crystal & space group & system & functional & remark & result \\
\hline
octafluorocyclobutane adsorbed on bare GaAs(110) & - & undissociated, 0.74 molecules/nm² & rev-vdW-DF2//r2SCAN+rVV10 & the same calculation in r2SCAN+rVV10 missed its lab check & E$_{slab}$+ads − E$_{slab}$ − E$_{ads}$,free -0.28 eV \\
CO adsorbed on the Al/Rh-terminated (110) surface of RhAl precovered with Al at 11.9 nm⁻² & - & periodic surface cell of 1.01 square nanometres & rev-vdW-DF2 & the surface itself rearranges & adsorbate net charge from Bader charge analysis -2.73 e; work function change upon adsorption, ΔΦ -0.11 eV; ω$_{max}$ of the adsorbate (harmonic) 777 cm⁻¹ \\
zircon (ZrSiO$_{4}$) & - & $\mathrm{P_{Si}}$–$\mathrm{V_{Zr}}$ complex, charge -1, C1 symmetry, local vibrational mode: the highest of 3 found about its light atoms, mainly a stretch of O-P & r2SCAN & - & mode kinetic energy fraction on O at 1.50 Å from the defect's P 0.50; kinetic energy distribution (KED) fraction for the P atom in the defect 0.31; mode kinetic energy fraction on O at 1.52 Å from the defect's P 0.02; polar angle θ of the displacement relative to c (defect P) 66 degrees \\
inward diffusion of B at the Si-terminated C49-TiSi2(021) surface & - & axes a < c < b, 1.2 B atoms/nm², from its most stable site on the surface to that up to 2.37 Å deep & r2SCAN+rVV10 + harmonic transition-state theory on rescaled rev-vdW-DF2 geometries and vibrations & not checked against measurements; the real surface would probably be partly covered by its own adatoms; the saddle leads to a state with a displaced host atom & log₁₀[k(200 °C)/s⁻¹] -3.5; log₁₀[k(300 °C)/s⁻¹] -0.6; log₁₀[k(400 °C)/s⁻¹] 1.5 \\
polar orthorhombic (Pca21) Hf0.5Zr0.5O2 with Sr on 3.12% of the cation sites and compensating vacancies on 1.56% of the O sites & - & clamped to the polar phase's (111) plane at -3% biaxial strain, in its own lowest orientation, one quasi-random Zr16Hf15SrO63 cell & r2SCAN & not checked against measurements & shortest lattice parameter of the pseudocubic cell 5.022 Å; b$_{pc}$ (a$_{pc}$ ≤ b$_{pc}$ ≤ c$_{pc}$) 5.045 Å; longest pseudocubic lattice parameter 5.209 Å \\
gas-phase dissociation Co(CO)(NO)(NMe3) → Co(CO)(NMe3) + NO & - & - & r2SCAN-D4//ωB97X-D3(BJ) & not checked against measurements & dissociation energy at 0 K 2.34 eV \\
reaction Rh(Cp)* + H* → Rh* + CpH* on Rh(100) & - & - & harmonic transition-state theory on optB88-vdW//rev-vdW-DF2 & the same calculation in rev-vdW-DF2 missed its lab check on barriers; only an estimate, as no saddle converged & log10 of the forward rate constant in site⁻¹ s⁻¹ at 200 °C and unit coverages -4.2; log10 of the forward rate constant in site⁻¹ s⁻¹ at 300 °C and unit coverages -1.3; log10 of the forward rate constant in site⁻¹ s⁻¹ at 400 °C and unit coverages 0.7; log10 of the reverse rate coefficient in s⁻¹ per surface site at 300 °C, for unit coverages of the reacting species 2.9 \\
beta-trisilicon tetranitride & - & $\mathrm{P_{Si}}$–$\mathrm{P_{Si}}$ complex, net magnetization 1 μB (q = -1), 0 μB (q = -2) & HSE06 & it has rearranged away from the named sites; one charge is never the lowest (negative U) & mass-weighted structural difference ΔQ = (Σ m$_{i}$ ΔR_i²)^½ between charge states -1 and -2 2.16 amu^½ Å; peak atomic displacement for the -1/-2 charge-state pair 0.26 Å \\
baddeleyite (zirconium(IV) oxide) & - & $\mathrm{Ni_{Zr}}$, charge -2, spin 1, about C1 symmetry, nucleus: Ni with 5 O at 1.98 to 2.27 Å, part of the defect and with the most spin & DD-PBE0 on HSE06 geometries & not checked against measurements; the sign means little, as η is near 1 & eQV_zz/h for ⁶¹Ni 8.52 MHz \\
amorphous In-Ga oxide (In:Ga = 1:5) & - & In atom (neighbours O at 2.01, 2.13, 2.14, 2.16 and 2.23 Å; nearest metal In at 3.15 Å), defect-free, quenched sample 5 & r2SCAN ΔSCF & not checked against measurements; a learned potential made the glass & core-electron binding energy shift ΔCEBE of In 3d from the In mean in the defect-free film 0.10 eV \\
LiF(100) & - & reaction Li* + F* + en(g) → Li vacancy + LiF(en)(g) (en = ethylenediamine) at a top Li atom (originally bonded to 5 F), 1.18 nm² cell & HSE06-D3(BJ)//r2SCAN+rVV10 & not checked against measurements & net reaction energy per atom removed 2.84 eV \\
SiO$_{2}$(101) (α-cristobalite, 4.9 single silanols/nm²) & - & band of the symmetric C-H stretch of CH3 bonded to Si (3 modes per cell) at the reacting site before the step O-SiMe3* + HfCl4 → O-HfCl3* + SiMe3Cl (earlier: SiMe3(NMe2) binds at O-H and loses NMe2 as HNMe2), slab model with a cell area of 1.6 nm² & PBEsol & - & ⟨d⟩ of the stretching bonds 1.104 Å \\
Mg on the Al site at the Σ5 (310)[001] symmetric tilt grain boundary of L1_2 Al$_{3}$Sc & - & 0.95 at/nm² of solute & r2SCAN & not checked against measurements & segregation energy relative to the equivalent site in bulk Al$_{3}$Sc (negative if bound), most stable site -0.34 eV \\
a single Cr adatom at a close-packed step of Cu(100) & - & - & r2SCAN+rVV10 & this method missed its lab check on metal adatoms & step-foot adsorption energy, E$_{ads}$ = E(slab+atom) − E(slab) − E(atom) -2.983 eV \\
(110)-oriented germanium with hydrogen surface termination outside the reaction site & - & band of the wag of BH2 bonded to two Ge (one mode per cell) at the reacting site after the step B2H6(g) → BH3* + BH3(g) (at two bonded surface atoms (bare Ge and bare Ge)), slab model with a cell area of 1.4 nm² & r2SCAN+rVV10 & the product may have lower forms & vibrational frequency in the harmonic approximation 705 cm⁻¹; harmonic wavenumber after deuteration (H → D) 528 cm⁻¹ \\
amorphous gallium zinc oxide with an atomic Ga:Zn ratio of 1:1 & - & Ga atom (bonded to 4 O; 3.88 Å from the defect) at an O vacancy (charge +2; the missing O was bonded to 2 Ga and 1 Zn; nearest metals Zn at 2.5 Å, Ga at 2.9 Å, Ga at 2.9 Å, Zn at 2.9 Å and Ga at 3.1 Å) & r2SCAN & such values missed their lab check; a learned potential made the glass; includes a lasting rearrangement of the glass & quadrupole interaction constant C_Q of the ⁷¹Ga nucleus -6.6 MHz; η$_{Q}$ 0.30 \\
cubic indium monophosphide & F$\bar{4}$3m, #216 & $\mathrm{Si_{In}}$–$\mathrm{H_{i}}$ complex, charge state +1, total spin 1/2, approximate point group C3v & DD-PBE0 on HSE06 geometries & this charge is never the stable one & total hydrogen spin population 0.15 electrons; total indium spin population 0.11 electrons; total phosphorus spin population 0.51 electrons; total silicon spin population 0.24 electrons \\
substitutional N on the Si site with added H near the Si$_{3}$N$_{4}$/Si(001) interface & - & at a depth of 4.3 Å in the Si from interface 1 & TASK & one site in one model; one charge is only metastable; the passivant doesn't stay bonded at the defect; the same calculation in HSE06 missed its lab check & (+2/0) charge transition level above the Si VBM -0.17 eV; (+1/0) charge transition level above the Si VBM -0.52 eV \\
(010)-oriented monoclinic HfO$_{2}$ between two (001)-oriented TiN electrodes & - & added C atom (bonded to 5 Ti at 2.04 to 2.16 Å; in the electrode's outer plane) at C on N's site (in the electrode's outer plane) in a stack & r2SCAN ΔSCF & atoms' shifts narrowly missed their lab check; one small model of the interface; the stack has a lower, rebuilt form; the oxide's binding energies are probably too high & C 1s XPS peak position in binding energy (E$_{F}$ = 0, calibrated to one measured peak) 281.88 eV \\
wurtzite AlN & P63mc & Ge on Al's site next to Ge on Al's site, charge +1, spin 1/2, about Cs symmetry, nucleus: Al with 4 N at 1.88 to 1.90 Å, 3.16 Å from the atom with the most spin, mean of 2 alike & r2SCAN on HSE06 geometries & this charge is never the stable one; the isotropic part lacks core polarization & isotropic hyperfine parameter a for ²⁷Al 13.8 MHz; ²⁷Al dipolar hyperfine coupling b (A$_{∥}$ = a$_{iso}$ + 2b) 0.81 MHz \\
F-terminated m-HfO$_{2}$($\bar{1}$11) (18.3 F nm⁻²) & - & surface F atom (bonded to 3 Hf; 3.6 Å below the adsorbate-free surface's top heavy atom; one of 2 alike) beside intact adsorbed AlMe3, θ = 0.76 nm⁻² & r2SCAN on r2SCAN+rVV10 geometries & the surface is metastable, as it has a lower form; partly dissociated, with a bond stretched by over 18%; at best metastable, as a reacted form is lower; a bond of the surface opens & net Bader charge of the fluorine atom in the ground state -0.78 e; F Bader charge (core-hole state, incl. hole charge) -0.06 e; range of initial-state F 1s core-level shifts among like atoms (max − min) 0.22 eV \\
Ga dangling bond (backed by three N) after F addition, near the interface of Si$_{3}$N$_{4}$ on the polar faces of Al$_{0.25}$Ga$_{0.75}$N & - & depth 0.6 Å in Al$_{0.25}$Ga$_{0.75}$N from interface 1 between metal-polar (0001) Al$_{0.25}$Ga$_{0.75}$N and Si$_{3}$N$_{4}$ & HSE06 & one site in one model; the passivant also bonds to other atoms & total spin moment in charge state 0 0.00 μ_B; length of the shortest bond formed by the F atom, with Si, charge state 0 1.828 Å; intrinsic atomic orbital (IAO) partial charge of F in charge state 0 -0.48 e \\
reaction AlH(Me-amd)* → Al(Me-amd)* + H* on Al/Cu-terminated θ-CuAl2(101) & - & Me-amd: N,N'-dimethylacetamidinate & optB88-vdW//rev-vdW-DF2 & this method puts whole depositions too far uphill & energy change of the surface reaction, each species adsorbed on its own -0.06 eV \\
the reaction Pt(PF3)2* → Pt(PF3)* + PF3* on Si-terminated PtSi(011) (axes b < a < c) precovered with 10.1 Si per nm² & - & 1.58 nm² cell & rev-vdW-DF2 & this method puts whole depositions too far uphill & energy change of the surface reaction, each species adsorbed on its own 0.25 eV \\